{"formula": "TiGeO4", "sg": "I-4", "xc": "vdW-DF2", "formation energy per atom [eV atom⁻¹]": -2.49}
{"formula": "Hf5Sb4", "sg": "I4/m", "xc": "DFT-LDA", "volume per atom [A^3/atom]": 23.4}
{"formula": "Cu4Y3Ge4", "sg": "Immm", "case": "-1.5% strain applied along the [001] axis", "xc": "r²SCAN", "remark": "doubtful: the average over energy may be far from the value at the Fermi level itself, and can even change the other way", "DOS within ~0.4 eV of E_F [states/eV per atom]": 0.226}
{"formula": "AlKTe2", "sg": "P42/m", "xc": "GGA-PBEsol", "volume per atom [A^3/atom]": 46.1}
{"formula": "CSe2", "sg": "Pa-3", "xc": "r2SCAN+rVV10", "directionally averaged hole effective mass (harmonic mean) [mₑ]": 1.164}
{"formula": "A15 Ta3Au", "sg": "Pm-3n", "case": "-1.2% uniaxial strain along [110]", "xc": "CHGNet 0.3.0 (machine-learned potential)", "elastic strain energy [meV per atom]": 0.793, "uniaxial stress (tension positive) [GPa]": -1.197}
{"formula": "C2N2Te4", "sg": "P21/c", "xc": "rVV10", "average electron effective mass [mₑ]": 0.96}
{"formula": "CsKInBi", "sg": "R3m", "case": "at 0.5 GPa", "xc": "LAK", "directionally averaged hole effective mass (harmonic mean) [mₑ]": 0.573}